DFT results

Formula  Symmetry  Case  Theory  WF [eV]
(100)-oriented Co2WSi2 surface  I4/mmm  d_slab = 5.3 Å  HSE06  4.9
(100)-oriented La2Rh2In surface  P4/mbm  d_slab = 7.6 Å  r2SCAN  2.2
MnIr5  -  (010) slab, approximately 11 Å thick, with Pt on the outermost Ir sites  vdW-DF-cx  5.2
Pd7Ni5  -  (100) slab, thickness ≈ 11 Å  PBEsol  5.1
(110)-oriented Ti3InAl2 surface  P4/mmm  d_slab = 8.1 Å  PBEsol  4.1
(10-10)-oriented IrGa2 surface  P-62m  d_slab = 6.1 Å  HSE06  4.8
(11-20)-oriented RhPd surface  P3m1  d_slab = 9.5 Å  rMGGAC  4.6
(001)-oriented ScPd4As2 surface  P4_2/mnm  d_slab = 10.0 Å  LDA  4.8
SrGa2Al  Pnma  (001) surface, 11.4 Å film  r2SCAN  3.5
Nb3WMo2  -  (001) film, about 14 Å thick ({110} on the underlying cubic axes), with Ta for the outermost Mo  HSE06  4.8
(001)-oriented YbNiGa surface  Pnma  d_slab = 11.0 Å  r2SCAN  2.7
Hf3Co2Zn3  P-62m  (10-10) surface, 11.6 Å film  r2SCAN  3.9
(110)-oriented Hf3Ru2Ni surface  P4/mmm  d_slab = 11.3 Å  r2SCAN  4.3
(100)-oriented MgInAl surface  P4/nmm  d_slab = 7.7 Å  HSE12s  3.8
Co2PtSi2  -  (100) slab, ca. 13 Å thick, in the ordered crystal's own setting  HSE06  4.7
(110)-oriented TiIr4Al5 surface  P4/mmm  d_slab = 8.3 Å  r2SCAN  4.9
VSn2  -  (0001) film, about 7 Å thick, with Pb for the outermost Sn  HSE06  3.9
La3Al2Sn2  Immm  (100) surface, 6.6 Å film  PBEsol  3.5
Ta8Ni  I4/mmm  (110) surface, 13.5 Å film  optPBE-vdW  5.0
(110)-oriented Ti5Ni3 surface  P4/mmm  d_slab = 10.5 Å  PBEsol  3.9
PtPdNi2  R-3m  (11-20) surface, 6.7 Å film  PBEsol  4.8
CaRhP  I41md  (110) surface, 10.2 Å film  HSE06  3.8
(110)-oriented Sr2Ca2Mg surface  I4/mmm  d_slab = 14.7 Å  r2SCAN+SOC  2.8
LaIr2GaGe  P4/nmm  (100) surface, 8.4 Å film  HISS  3.8
(11-20)-oriented CaHg2 surface  P6/mmm  d_slab = 4.9 Å  TASK  2.8
(110)-oriented NbPdSi surface  Pnma  d_slab = 6.5 Å  PBEsol  4.3
(10-10)-oriented Ti6In2N surface  P-3m1  d_slab = 10.2 Å  PBEsol  4.2
(110)-oriented Ti3NbFe2 surface  P4/mmm  d_slab = 4.1 Å  LDA  3.8
(100)-oriented orthorhombic tungsten diphosphide surface  -  d_slab = 6.3 Å  PBEsol  5.0
(010)-oriented Rh6CuAl5 surface  Cmmm  d_slab = 6.3 Å  r2SCAN  4.9
LaCu2P2  -  (10-11) slab, ~12 Å thick, indexed on the ordered crystal's axes, outermost La replaced by Zr  r2SCAN  4.9
(001)-oriented MgGaAs surface  C2  d_slab = 22.5 Å  rVV10  3.5